Task: estimate the r²SCAN+rVV10 result for the lead yttrium telluride PbY5Te4 (space group I4/m, no. 87).
Answer: density of states at the Fermi level with spin-orbit coupling 0.43 per eV per atom

Task: estimate the DFT (r2SCAN) result for intermetallic Ag3Au5 (space group P-1, no. 2).
Answer: density of states at the Fermi level with spin-orbit coupling 0.27 per eV per atom

Q: What does DFT (r2SCAN) give for intermetallic CaAu2Zn2 (space group I4/mmm, no. 139)?
A: The density of states at the Fermi level with spin-orbit coupling is 0.39 per eV per atom.

Q: What does DFT (r2SCAN) give for intermetallic Co4PtGa5 (space group P4/mmm, no. 123)?
A: The density of states at the Fermi level with spin-orbit coupling is 0.33 per eV per atom.